Relaxed structures from a DFT study of the reaction O-InEt2* + H2O → O-InEt(OH)* + C2H6 (co-reactant's ligand exchange; following O-H* + InEt3 → O-InEt2* + C2H6; the grafted In is bonded to one O and one OH of the surface) on hydroxylated wurtzite ZnO(0001), with 5.6 bridging OH per nm²

They can include metastable forms and reference structures, such as a clean host or a free molecule. Learned potentials proposed many of the starting structures, and made any amorphous part.

A slab (C4H21InO54Zn48), relaxed in r2SCAN+rVV10 with the first 54 atoms held:
128
Lattice="11.174 0 0 -5.587 9.677 0 0 0 27.5" pbc="T T F"
H 0.863 1.576 6
H 6.45 1.576 6
H 0.863 4.802 6
H 6.45 4.801 6
H 0.863 8.027 6
H 6.45 8.027 6
O 0.86 1.577 6.964
O 6.447 1.577 6.964
O 3.672 3.197 6.997
O 9.259 3.197 6.997
O 0.86 4.803 6.964
O 6.447 4.803 6.964
O -1.915 6.423 6.997
O 3.672 6.423 6.997
O 0.86 8.028 6.964
O 6.447 8.029 6.964
O -1.915 9.648 6.997
O 3.672 9.649 6.997
Zn 4.475 1.585 7.592
Zn 10.062 1.585 7.592
Zn 1.898 3.19 7.625
Zn 7.486 3.19 7.625
Zn -1.112 4.81 7.592
Zn 4.475 4.81 7.592
Zn -3.689 6.416 7.625
Zn 1.899 6.416 7.625
Zn -1.112 8.036 7.592
Zn 4.475 8.036 7.592
Zn -3.689 9.642 7.625
Zn 1.898 9.642 7.625
O 4.606 1.587 9.586
O 10.193 1.587 9.586
O 1.751 3.179 9.559
O 7.339 3.179 9.559
O -0.981 4.812 9.586
O 4.606 4.812 9.586
O 1.752 6.405 9.559
O 7.339 6.405 9.559
O -0.981 8.038 9.586
O 4.606 8.038 9.586
O -3.836 9.63 9.559
O 1.751 9.63 9.559
Zn 3.638 3.2 10.166
Zn 9.225 3.2 10.166
Zn -1.949 6.425 10.166
Zn 3.638 6.425 10.166
Zn -1.949 9.651 10.166
Zn 3.638 9.651 10.166
Zn 0.864 1.565 10.272
Zn 6.451 1.565 10.272
Zn 0.864 4.791 10.272
Zn 6.451 4.79 10.272
Zn 0.864 8.016 10.272
Zn 6.451 8.016 10.272
O 9.211 -0.001 12.13
O 3.585 3.191 12.131
O 9.168 3.203 12.135
O -2.027 6.42 12.107
O 3.563 6.423 12.142
O -1.972 9.638 12.117
O 0.892 1.551 12.244
O 6.476 1.597 12.22
O 0.887 4.796 12.25
O 6.448 4.774 12.228
O 0.908 8.035 12.235
O 6.451 8.011 12.218
Zn 4.569 1.581 12.689
Zn 10.149 1.618 12.724
Zn -1.048 4.825 12.682
Zn 4.544 4.812 12.704
Zn -1.024 8.008 12.664
Zn 4.543 8.034 12.695
Zn 1.79 3.168 12.931
Zn 7.345 6.391 12.928
Zn -3.77 9.59 12.908
Zn 1.808 9.676 12.905
Zn 7.371 3.189 13
Zn 1.766 6.418 12.979
O 4.532 1.572 14.609
O 4.454 4.822 14.634
O -1.062 4.901 14.598
O -1.017 7.942 14.573
O 4.488 8.061 14.625
O 10.185 1.703 14.675
O 7.469 0.062 14.888
O 7.288 6.378 14.898
O -3.704 9.52 14.904
O 1.785 3.113 14.982
O 7.395 3.196 14.997
O 1.714 6.428 15.058
Zn 9.35 0.051 15.317
Zn 3.719 3.169 15.331
Zn -1.776 9.582 15.328
Zn 0.811 1.419 15.393
Zn -1.865 3.305 15.397
Zn 0.693 4.731 15.443
Zn 3.675 6.45 15.367
Zn -1.992 6.45 15.357
Zn 0.743 8.184 15.428
Zn 6.25 7.98 15.55
Zn 6.247 1.543 15.639
Zn 6.223 4.785 15.579
O -0.217 9.51 16.643
O 10.948 0.044 16.653
O 5.272 3.177 16.702
O 5.25 6.442 16.708
O -0.515 3.872 16.879
O -1.408 6.612 17.228
H 3.064 1.382 17.416
H -0.184 3.256 17.541
H -1.075 5.741 17.497
H 10.908 0.024 17.614
H 5.139 3.171 17.654
H 5.142 6.489 17.662
H 1.856 6.805 17.715
H 2.287 8.511 17.818
H -3.511 8.743 17.893
In -0.89 8.42 18.331
C 2.633 1.102 18.386
H 1.604 1.488 18.406
C 2.079 7.617 18.417
C -2.885 9.273 18.622
H 3.013 7.348 18.927
H 3.197 1.659 19.14
C 0.927 7.849 19.394
H -3.275 9.014 19.61
H 0.723 6.944 19.972
H 1.184 8.631 20.112

A slab (C4H21InO54Zn48), relaxed in r2SCAN+rVV10 with the first 54 atoms held:
128
Lattice="11.174 0 0 -5.587 9.677 0 0 0 27.5" pbc="T T F"
H 0.863 1.576 6
H 6.45 1.576 6
H 0.863 4.802 6
H 6.45 4.801 6
H 0.863 8.027 6
H 6.45 8.027 6
O 0.86 1.577 6.964
O 6.447 1.577 6.964
O 3.672 3.197 6.997
O 9.259 3.197 6.997
O 0.86 4.803 6.964
O 6.447 4.803 6.964
O -1.915 6.423 6.997
O 3.672 6.423 6.997
O 0.86 8.028 6.964
O 6.447 8.029 6.964
O -1.915 9.648 6.997
O 3.672 9.649 6.997
Zn 4.475 1.585 7.592
Zn 10.062 1.585 7.592
Zn 1.898 3.19 7.625
Zn 7.486 3.19 7.625
Zn -1.112 4.81 7.592
Zn 4.475 4.81 7.592
Zn -3.689 6.416 7.625
Zn 1.899 6.416 7.625
Zn -1.112 8.036 7.592
Zn 4.475 8.036 7.592
Zn -3.689 9.642 7.625
Zn 1.898 9.642 7.625
O 4.606 1.587 9.586
O 10.193 1.587 9.586
O 1.751 3.179 9.559
O 7.339 3.179 9.559
O -0.981 4.812 9.586
O 4.606 4.812 9.586
O 1.752 6.405 9.559
O 7.339 6.405 9.559
O -0.981 8.038 9.586
O 4.606 8.038 9.586
O -3.836 9.63 9.559
O 1.751 9.63 9.559
Zn 3.638 3.2 10.166
Zn 9.225 3.2 10.166
Zn -1.949 6.425 10.166
Zn 3.638 6.425 10.166
Zn -1.949 9.651 10.166
Zn 3.638 9.651 10.166
Zn 0.864 1.565 10.272
Zn 6.451 1.565 10.272
Zn 0.864 4.791 10.272
Zn 6.451 4.79 10.272
Zn 0.864 8.016 10.272
Zn 6.451 8.016 10.272
O 3.585 3.19 12.13
O 9.167 3.203 12.135
O -2.027 6.42 12.108
O 3.562 6.423 12.142
O -1.972 9.638 12.114
O 3.623 9.674 12.13
O 0.891 1.55 12.245
O 6.476 1.596 12.22
O 0.887 4.796 12.25
O 6.449 4.777 12.23
O 0.907 8.035 12.234
O 6.452 8.01 12.219
Zn 4.569 1.578 12.689
Zn 10.147 1.616 12.721
Zn -1.048 4.825 12.679
Zn 4.543 4.811 12.702
Zn -1.025 8.01 12.665
Zn 4.545 8.034 12.696
Zn 1.791 3.169 12.929
Zn 7.347 6.392 12.936
Zn -3.768 9.589 12.908
Zn 1.807 9.675 12.907
Zn 7.368 3.19 12.998
Zn 1.765 6.419 12.98
O 4.532 1.57 14.607
O 4.452 4.817 14.632
O -1.065 4.898 14.596
O -1.02 7.951 14.573
O 4.489 8.057 14.626
O 10.178 1.697 14.673
O 7.468 0.059 14.889
O 7.293 6.381 14.91
O -3.701 9.521 14.902
O 1.782 3.112 14.982
O 7.389 3.197 14.995
O 1.711 6.425 15.056
Zn 9.349 0.044 15.316
Zn 3.718 3.163 15.328
Zn -1.779 9.586 15.344
Zn 0.806 1.417 15.376
Zn -1.872 3.302 15.393
Zn 0.687 4.728 15.445
Zn 3.671 6.446 15.364
Zn -1.982 6.453 15.356
Zn 0.739 8.182 15.431
Zn 6.245 1.544 15.641
Zn 6.218 4.785 15.577
Zn 6.248 7.981 15.562
O -0.217 9.518 16.647
O 10.966 0.039 16.651
O 5.266 3.169 16.703
O 5.237 6.432 16.704
O -0.525 3.857 16.875
O -1.322 6.622 17.203
H -0.206 3.237 17.537
H -1.042 5.74 17.494
H 10.935 0.013 17.611
H 5.145 3.153 17.656
H 5.129 6.482 17.658
H 1.947 6.912 17.659
H 2.317 8.63 17.798
H -3.192 9.662 17.841
H -3.873 7.273 18.335
In -0.843 8.422 18.344
C 2.152 7.714 18.378
C -2.859 9.153 18.755
H 3.101 7.468 18.868
C -3.831 8.032 19.121
H 6.321 8.396 19.288
C 1.002 7.879 19.371
H 2.764 0.237 19.538
H 0.838 6.952 19.925
H -3.527 7.519 20.037
H 1.242 8.647 20.111

A slab (C4H21InO54Zn48), relaxed in r2SCAN+rVV10 with the first 54 atoms held:
128
Lattice="11.174 0 0 -5.587 9.677 0 0 0 27.5" pbc="T T F"
H 0.863 1.576 6
H 6.45 1.576 6
H 0.863 4.802 6
H 6.45 4.801 6
H 0.863 8.027 6
H 6.45 8.027 6
O 0.86 1.577 6.964
O 6.447 1.577 6.964
O 3.672 3.197 6.997
O 9.259 3.197 6.997
O 0.86 4.803 6.964
O 6.447 4.803 6.964
O -1.915 6.423 6.997
O 3.672 6.423 6.997
O 0.86 8.028 6.964
O 6.447 8.029 6.964
O -1.915 9.648 6.997
O 3.672 9.649 6.997
Zn 4.475 1.585 7.592
Zn 10.062 1.585 7.592
Zn 1.898 3.19 7.625
Zn 7.486 3.19 7.625
Zn -1.112 4.81 7.592
Zn 4.475 4.81 7.592
Zn -3.689 6.416 7.625
Zn 1.899 6.416 7.625
Zn -1.112 8.036 7.592
Zn 4.475 8.036 7.592
Zn -3.689 9.642 7.625
Zn 1.898 9.642 7.625
O 4.606 1.587 9.586
O 10.193 1.587 9.586
O 1.751 3.179 9.559
O 7.339 3.179 9.559
O -0.981 4.812 9.586
O 4.606 4.812 9.586
O 1.752 6.405 9.559
O 7.339 6.405 9.559
O -0.981 8.038 9.586
O 4.606 8.038 9.586
O -3.836 9.63 9.559
O 1.751 9.63 9.559
Zn 3.638 3.2 10.166
Zn 9.225 3.2 10.166
Zn -1.949 6.425 10.166
Zn 3.638 6.425 10.166
Zn -1.949 9.651 10.166
Zn 3.638 9.651 10.166
Zn 0.864 1.565 10.272
Zn 6.451 1.565 10.272
Zn 0.864 4.791 10.272
Zn 6.451 4.79 10.272
Zn 0.864 8.016 10.272
Zn 6.451 8.016 10.272
O 3.584 3.188 12.132
O 9.167 3.206 12.135
O -2.026 6.42 12.106
O 3.565 6.422 12.143
O -1.972 9.637 12.115
O 3.628 9.676 12.129
O 0.894 1.55 12.245
O 6.472 1.6 12.219
O 6.447 4.774 12.227
O 0.907 8.034 12.235
O 6.451 8.013 12.217
O 0.886 4.795 12.251
Zn 4.566 1.578 12.698
Zn 10.15 1.62 12.721
Zn -1.049 4.827 12.688
Zn 4.543 4.808 12.705
Zn -1.027 8.009 12.665
Zn 4.545 8.033 12.7
Zn 7.398 0.003 12.894
Zn 1.79 3.168 12.934
Zn 7.345 6.391 12.925
Zn -3.767 9.59 12.911
Zn 7.37 3.19 13
Zn 1.769 6.416 12.977
O 4.526 1.56 14.617
O 4.449 4.811 14.635
O -1.065 4.911 14.604
O -1.02 7.943 14.574
O 4.488 8.056 14.631
O 10.183 1.711 14.67
O 7.476 0.069 14.873
O 7.284 6.378 14.891
O -3.702 9.518 14.904
O 1.781 3.115 14.989
O 7.39 3.198 14.996
O 1.717 6.428 15.058
Zn 9.357 0.053 15.314
Zn 3.717 3.158 15.339
Zn 0.81 1.42 15.388
Zn -1.87 3.311 15.396
Zn 3.677 6.442 15.369
Zn -1.998 6.461 15.366
Zn 0.753 8.189 15.391
Zn -1.778 9.575 15.363
Zn 0.689 4.733 15.452
Zn 6.253 7.976 15.549
Zn 6.247 1.539 15.639
Zn 6.221 4.783 15.575
O 10.961 0.053 16.645
O -0.204 9.495 16.64
O 5.267 3.16 16.708
O 5.254 6.423 16.706
O -0.533 3.885 16.883
O -1.502 6.617 17.265
H -1.169 5.733 17.495
H 2.48 9.026 17.525
H 10.881 0.065 17.603
H -0.213 3.28 17.56
H 5.149 3.15 17.662
H 5.15 6.429 17.661
H -3.412 9.516 17.714
H 1.594 6.624 17.837
H 3.273 1.185 17.988
In -0.504 8.249 18.332
H 3.606 8.002 18.414
C 2.604 8.446 18.449
C 2.656 0.436 18.495
C 1.5 7.402 18.606
H 1.855 0.974 19.02
H 2.598 9.17 19.268
C -2.099 9.241 19.433
H 1.578 6.895 19.57
H -2.719 8.475 19.904
H 3.92 0.163 20.239

A slab (C4H21InO54Zn48), relaxed in r2SCAN+rVV10 with the first 54 atoms held:
128
Lattice="11.174 0 0 -5.587 9.677 0 0 0 27.5" pbc="T T F"
H 0.863 1.576 6
H 6.45 1.576 6
H 0.863 4.802 6
H 6.45 4.802 6
H 0.863 8.027 6
H 6.45 8.027 6
O 0.86 1.577 6.964
O 6.447 1.577 6.964
O 3.672 3.197 6.997
O 9.259 3.197 6.997
O 0.86 4.803 6.964
O 6.447 4.803 6.964
O -1.915 6.423 6.997
O 3.672 6.423 6.997
O 0.86 8.028 6.964
O 6.447 8.029 6.964
O -1.915 9.648 6.997
O 3.672 9.648 6.997
Zn 4.475 1.585 7.592
Zn 10.062 1.585 7.592
Zn 1.898 3.19 7.626
Zn 7.486 3.19 7.626
Zn -1.112 4.81 7.592
Zn 4.475 4.81 7.592
Zn -3.688 6.416 7.626
Zn 1.898 6.416 7.626
Zn -1.112 8.036 7.592
Zn 4.475 8.036 7.592
Zn -3.688 9.642 7.626
Zn 1.898 9.642 7.626
O 4.606 1.587 9.586
O 10.193 1.587 9.586
O 1.752 3.179 9.559
O 7.339 3.179 9.559
O -0.981 4.812 9.586
O 4.606 4.812 9.586
O 1.752 6.405 9.559
O 7.339 6.405 9.559
O -0.981 8.038 9.586
O 4.606 8.038 9.586
O -3.836 9.63 9.559
O 1.752 9.63 9.559
Zn 3.638 3.2 10.166
Zn 9.225 3.2 10.166
Zn -1.949 6.425 10.166
Zn 3.638 6.425 10.166
Zn -1.949 9.651 10.166
Zn 3.638 9.651 10.166
Zn 0.864 1.565 10.272
Zn 6.451 1.565 10.272
Zn 0.864 4.791 10.272
Zn 6.451 4.79 10.272
Zn 0.864 8.016 10.272
Zn 6.451 8.016 10.272
O 9.211 0 12.13
O 3.584 3.191 12.13
O 9.168 3.203 12.134
O -2.026 6.419 12.106
O 3.563 6.424 12.142
O -1.972 9.637 12.116
O 0.892 1.55 12.243
O 6.476 1.597 12.219
O 0.888 4.796 12.249
O 6.448 4.773 12.228
O 0.908 8.034 12.234
O 6.451 8.011 12.218
Zn 4.569 1.581 12.689
Zn 10.149 1.618 12.724
Zn -1.047 4.825 12.681
Zn 4.544 4.812 12.704
Zn -1.024 8.007 12.664
Zn 4.544 8.035 12.696
Zn 1.79 3.168 12.931
Zn 7.345 6.391 12.927
Zn -3.77 9.59 12.908
Zn 1.808 9.676 12.904
Zn 7.371 3.189 13
Zn 1.767 6.418 12.98
O 4.53 1.572 14.608
O 4.453 4.822 14.634
O -1.063 4.902 14.597
O -1.017 7.942 14.573
O 4.488 8.062 14.626
O 10.184 1.704 14.674
O 7.468 0.062 14.887
O 7.288 6.378 14.897
O -3.705 9.519 14.903
O 1.783 3.113 14.982
O 7.394 3.196 14.996
O 1.715 6.428 15.056
Zn 9.349 0.053 15.316
Zn 3.718 3.169 15.331
Zn -1.777 9.582 15.327
Zn 0.81 1.418 15.393
Zn -1.866 3.307 15.398
Zn 0.692 4.731 15.443
Zn -1.992 6.451 15.357
Zn 3.675 6.45 15.367
Zn 0.744 8.184 15.427
Zn 6.245 1.544 15.641
Zn 6.224 4.786 15.577
Zn 6.25 7.981 15.552
O -0.218 9.51 16.643
O 10.949 0.048 16.653
O 5.272 3.175 16.701
O 5.25 6.444 16.707
O -0.517 3.876 16.881
O -1.413 6.613 17.229
H 3.042 1.375 17.408
H -0.185 3.257 17.538
H -1.077 5.742 17.498
H 10.911 0.028 17.614
H 5.141 3.162 17.653
H 5.142 6.481 17.662
H 1.852 6.806 17.719
H 2.279 8.514 17.825
H -3.525 8.737 17.919
In -0.895 8.422 18.331
C 2.627 1.102 18.387
H 1.599 1.488 18.421
C 2.073 7.618 18.423
C -2.888 9.274 18.633
H 3.008 7.353 18.934
H 3.204 1.664 19.127
C 0.918 7.846 19.396
H -3.262 9.025 19.629
H 0.713 6.938 19.971
H 1.174 8.624 20.12

A slab (C4H21InO54Zn48), relaxed in r2SCAN+rVV10 with the first 54 atoms held:
128
Lattice="11.174 0 0 -5.587 9.677 0 0 0 30" pbc="T T F"
H 0.863 1.576 6
H 6.45 1.576 6
H 0.863 4.802 6
H 6.45 4.801 6
H 0.863 8.027 6
H 6.45 8.027 6
O 0.86 1.577 6.964
O 6.447 1.577 6.964
O 3.672 3.197 6.997
O 9.259 3.197 6.997
O 0.86 4.803 6.964
O 6.447 4.803 6.964
O -1.915 6.423 6.997
O 3.672 6.423 6.997
O 0.86 8.028 6.964
O 6.447 8.029 6.964
O -1.915 9.648 6.997
O 3.672 9.649 6.997
Zn 4.475 1.585 7.592
Zn 10.062 1.585 7.592
Zn 1.898 3.19 7.625
Zn 7.486 3.19 7.625
Zn -1.112 4.81 7.592
Zn 4.475 4.81 7.592
Zn -3.689 6.416 7.625
Zn 1.899 6.416 7.625
Zn -1.112 8.036 7.592
Zn 4.475 8.036 7.592
Zn -3.689 9.642 7.625
Zn 1.898 9.642 7.625
O 4.606 1.587 9.586
O 10.193 1.587 9.586
O 1.751 3.179 9.559
O 7.339 3.179 9.559
O -0.981 4.812 9.586
O 4.606 4.812 9.586
O 1.752 6.405 9.559
O 7.339 6.405 9.559
O -0.981 8.038 9.586
O 4.606 8.038 9.586
O -3.836 9.63 9.559
O 1.751 9.63 9.559
Zn 3.638 3.2 10.166
Zn 9.225 3.2 10.166
Zn -1.949 6.425 10.166
Zn 3.638 6.425 10.166
Zn -1.949 9.651 10.166
Zn 3.638 9.651 10.166
Zn 0.864 1.565 10.272
Zn 6.451 1.565 10.272
Zn 0.864 4.791 10.272
Zn 6.451 4.79 10.272
Zn 0.864 8.016 10.272
Zn 6.451 8.016 10.272
O 9.211 0 12.13
O 3.585 3.192 12.13
O 9.168 3.203 12.135
O -2.027 6.42 12.107
O 3.563 6.424 12.142
O -1.972 9.638 12.116
O 0.892 1.551 12.244
O 6.476 1.597 12.219
O 0.887 4.796 12.25
O 6.448 4.774 12.228
O 0.908 8.034 12.234
O 6.451 8.011 12.218
Zn 4.569 1.581 12.689
Zn 10.15 1.618 12.724
Zn -1.048 4.825 12.683
Zn 4.544 4.812 12.704
Zn -1.024 8.008 12.664
Zn 4.544 8.035 12.696
Zn 1.79 3.169 12.931
Zn 7.345 6.391 12.929
Zn -3.771 9.59 12.909
Zn 1.808 9.676 12.904
Zn 7.371 3.189 12.999
Zn 1.767 6.418 12.98
O 4.53 1.573 14.609
O 4.454 4.823 14.633
O -1.063 4.902 14.598
O -1.018 7.943 14.573
O 4.489 8.061 14.625
O 10.185 1.703 14.675
O 7.469 0.061 14.886
O 7.289 6.378 14.9
O -3.705 9.52 14.903
O 1.784 3.114 14.982
O 7.394 3.195 14.996
O 1.714 6.428 15.058
Zn 9.349 0.051 15.316
Zn 3.718 3.17 15.332
Zn -1.778 9.583 15.327
Zn 0.811 1.419 15.394
Zn -1.866 3.306 15.398
Zn 0.693 4.73 15.446
Zn -1.991 6.451 15.358
Zn 3.675 6.45 15.367
Zn 0.743 8.183 15.429
Zn 6.247 1.544 15.639
Zn 6.224 4.785 15.577
Zn 6.25 7.981 15.554
O -0.217 9.512 16.642
O 10.947 0.044 16.653
O 5.273 3.179 16.701
O 5.248 6.445 16.708
O -0.517 3.873 16.881
O -1.403 6.618 17.228
H 3.085 1.392 17.423
H -0.186 3.256 17.542
H -1.073 5.747 17.501
H 10.908 0.023 17.613
H 5.141 3.167 17.653
H 5.137 6.483 17.662
H 1.865 6.822 17.728
H 2.282 8.532 17.829
H -3.513 8.749 17.888
In -0.892 8.428 18.333
C 2.635 1.109 18.383
H 1.606 1.496 18.383
C 2.081 7.637 18.429
C -2.887 9.28 18.616
H 3.016 7.378 18.943
H 3.183 1.664 19.149
C 0.923 7.861 19.401
H -3.278 9.021 19.604
H 0.723 6.954 19.977
H 1.174 8.642 20.122

A slab (C4H23InO55Zn48), relaxed in r2SCAN+rVV10 with the first 54 atoms held:
131
Lattice="11.174 0 0 -5.587 9.677 0 0 0 30" pbc="T T F"
H 0.863 1.576 6
H 6.45 1.576 6
H 0.863 4.802 6
H 6.45 4.801 6
H 0.863 8.027 6
H 6.45 8.027 6
O 0.86 1.577 6.964
O 6.447 1.577 6.964
O 3.672 3.197 6.997
O 9.259 3.197 6.997
O 0.86 4.803 6.964
O 6.447 4.803 6.964
O -1.915 6.423 6.997
O 3.672 6.423 6.997
O 0.86 8.028 6.964
O 6.447 8.029 6.964
O -1.915 9.648 6.997
O 3.672 9.649 6.997
Zn 4.475 1.585 7.592
Zn 10.062 1.585 7.592
Zn 1.898 3.19 7.625
Zn 7.486 3.19 7.625
Zn -1.112 4.81 7.592
Zn 4.475 4.81 7.592
Zn -3.689 6.416 7.625
Zn 1.899 6.416 7.625
Zn -1.112 8.036 7.592
Zn 4.475 8.036 7.592
Zn -3.689 9.642 7.625
Zn 1.898 9.642 7.625
O 4.606 1.587 9.586
O 10.193 1.587 9.586
O 1.751 3.179 9.559
O 7.339 3.179 9.559
O -0.981 4.812 9.586
O 4.606 4.812 9.586
O 1.752 6.405 9.559
O 7.339 6.405 9.559
O -0.981 8.038 9.586
O 4.606 8.038 9.586
O -3.836 9.63 9.559
O 1.751 9.63 9.559
Zn 3.638 3.2 10.166
Zn 9.225 3.2 10.166
Zn -1.949 6.425 10.166
Zn 3.638 6.425 10.166
Zn -1.949 9.651 10.166
Zn 3.638 9.651 10.166
Zn 0.864 1.565 10.272
Zn 6.451 1.565 10.272
Zn 0.864 4.791 10.272
Zn 6.451 4.79 10.272
Zn 0.864 8.016 10.272
Zn 6.451 8.016 10.272
O 3.578 3.201 12.13
O 9.169 3.234 12.139
O -1.976 6.378 12.121
O 3.58 6.449 12.143
O -1.987 9.624 12.126
O 3.624 9.674 12.12
O 0.905 1.548 12.236
O 6.451 1.575 12.206
O 6.425 4.779 12.213
O 0.898 8.047 12.227
O 6.471 7.997 12.233
O 0.884 4.806 12.262
Zn 4.548 1.581 12.688
Zn 10.151 1.625 12.677
Zn 4.527 4.821 12.713
Zn -1.025 8.001 12.679
Zn 4.556 8.055 12.706
Zn -1.021 4.806 12.815
Zn 7.399 0 12.905
Zn 1.782 3.174 12.943
Zn 7.343 3.177 12.932
Zn 7.389 6.357 12.886
Zn -3.781 9.6 12.926
Zn 1.776 6.439 12.959
O 4.472 1.578 14.604
O -0.991 1.724 14.597
O 4.429 4.865 14.646
O -1.037 7.922 14.592
O 4.563 8.136 14.652
O -0.989 4.806 14.774
O 7.485 0.076 14.873
O 7.284 3.161 14.9
O 7.376 6.272 14.859
O 1.775 3.115 14.974
O 1.772 6.527 15
O -3.76 9.508 14.963
Zn 9.359 0.103 15.339
Zn 3.701 3.192 15.339
Zn 9.168 3.233 15.332
Zn -1.8 9.577 15.329
Zn 0.771 1.455 15.42
Zn 3.707 6.524 15.366
Zn 6.362 7.864 15.387
Zn 0.742 8.221 15.425
Zn 0.843 4.817 15.517
Zn -1.926 6.405 15.45
Zn 6.211 1.542 15.62
Zn 6.214 4.754 15.551
O -0.221 9.563 16.61
O 5.254 3.223 16.693
O 5.326 6.541 16.675
O 10.677 0.592 16.845
O -1.582 3.007 17.308
O -1.419 6.698 17.312
H 3.12 1.538 17.389
H -1.203 2.095 17.356
O 0.407 4.661 17.405
H -0.8 3.629 17.479
H -0.769 5.996 17.535
H 5.389 9.662 17.53
H 5.149 3.218 17.648
H 5.273 6.59 17.634
H 1.869 7.086 17.689
H -3.512 8.892 17.735
H 2.237 8.807 17.867
H 1.12 4.549 18.037
C 2.607 1.243 18.313
H 1.585 1.641 18.262
In -0.932 8.542 18.338
C 2.062 7.879 18.422
C -2.936 9.407 18.517
H 3.004 7.625 18.928
H 3.118 1.771 19.123
C 0.897 8.021 19.402
H -3.391 9.127 19.471
H 0.723 7.082 19.934
H 1.119 8.779 20.156

A slab (C4H23InO55Zn48), relaxed in r2SCAN+rVV10 with the first 54 atoms held:
131
Lattice="11.174 0 0 -5.587 9.677 0 0 0 30" pbc="T T F"
H 0.863 1.576 6
H 6.45 1.576 6
H 0.863 4.802 6
H 6.45 4.801 6
H 0.863 8.027 6
H 6.45 8.027 6
O 0.86 1.577 6.964
O 6.447 1.577 6.964
O 3.672 3.197 6.997
O 9.259 3.197 6.997
O 0.86 4.803 6.964
O 6.447 4.803 6.964
O -1.915 6.423 6.997
O 3.672 6.423 6.997
O 0.86 8.028 6.964
O 6.447 8.029 6.964
O -1.915 9.648 6.997
O 3.672 9.649 6.997
Zn 4.475 1.585 7.592
Zn 10.062 1.585 7.592
Zn 1.898 3.19 7.625
Zn 7.486 3.19 7.625
Zn -1.112 4.81 7.592
Zn 4.475 4.81 7.592
Zn -3.689 6.416 7.625
Zn 1.899 6.416 7.625
Zn -1.112 8.036 7.592
Zn 4.475 8.036 7.592
Zn -3.689 9.642 7.625
Zn 1.898 9.642 7.625
O 4.606 1.587 9.586
O 10.193 1.587 9.586
O 1.751 3.179 9.559
O 7.339 3.179 9.559
O -0.981 4.812 9.586
O 4.606 4.812 9.586
O 1.752 6.405 9.559
O 7.339 6.405 9.559
O -0.981 8.038 9.586
O 4.606 8.038 9.586
O -3.836 9.63 9.559
O 1.751 9.63 9.559
Zn 3.638 3.2 10.166
Zn 9.225 3.2 10.166
Zn -1.949 6.425 10.166
Zn 3.638 6.425 10.166
Zn -1.949 9.651 10.166
Zn 3.638 9.651 10.166
Zn 0.864 1.565 10.272
Zn 6.451 1.565 10.272
Zn 0.864 4.791 10.272
Zn 6.451 4.79 10.272
Zn 0.864 8.016 10.272
Zn 6.451 8.016 10.272
O 9.217 0.003 12.127
O 3.581 3.193 12.128
O -2 6.382 12.128
O 3.573 6.436 12.134
O -1.971 9.618 12.118
O 0.895 1.548 12.24
O 6.461 1.582 12.207
O 9.173 3.222 12.15
O 6.433 4.799 12.219
O 6.468 8.001 12.217
O 0.902 8.05 12.229
O 0.878 4.803 12.263
Zn 4.555 1.574 12.68
Zn 10.153 1.622 12.716
Zn 4.532 4.816 12.702
Zn -1.024 7.991 12.678
Zn 4.559 8.042 12.689
Zn -1.032 4.814 12.801
Zn 7.404 0.003 12.904
Zn 1.785 3.17 12.933
Zn 7.337 3.193 12.93
Zn 7.367 6.389 12.94
Zn -3.771 9.589 12.905
Zn 1.776 6.437 12.951
O 4.5 1.558 14.596
O 4.425 4.832 14.631
O -1.011 7.893 14.592
O 4.535 8.084 14.616
O -0.984 1.712 14.665
O -1.007 4.809 14.763
O 7.491 0.085 14.881
O 7.271 3.19 14.905
O 7.331 6.354 14.914
O -3.703 9.508 14.899
O 1.783 3.1 14.97
O 1.762 6.507 14.996
Zn 9.369 0.055 15.329
Zn 3.715 3.164 15.324
Zn 9.158 3.226 15.307
Zn -1.78 9.555 15.31
Zn 0.815 1.415 15.398
Zn -1.957 6.411 15.441
Zn 3.698 6.487 15.351
Zn 0.761 8.213 15.413
Zn 0.833 4.797 15.472
Zn 6.218 1.542 15.619
Zn 6.197 4.793 15.555
Zn 6.284 7.972 15.552
O 10.964 0.061 16.649
O -0.217 9.532 16.614
O 5.26 3.188 16.702
O 5.267 6.455 16.697
H 3.054 1.46 17.35
O -1.751 3.291 17.35
O -1.473 6.639 17.341
O 0.394 4.587 17.373
H -0.833 3.778 17.454
H -0.767 5.984 17.52
H 10.876 0.171 17.6
H 5.098 3.156 17.649
H 5.152 6.515 17.649
H 1.877 6.99 17.681
H 8.783 3.884 17.759
H 2.24 8.713 17.835
H -3.552 8.855 17.924
H 1.098 4.351 17.982
C 2.628 1.221 18.332
H 1.604 1.619 18.347
In -0.925 8.507 18.332
C 2.068 7.792 18.404
C -2.902 9.399 18.619
H 3.011 7.548 18.911
H 3.207 1.795 19.062
C 0.904 7.945 19.383
H -3.275 9.182 19.623
H 0.721 7.008 19.914
H 1.135 8.698 20.14
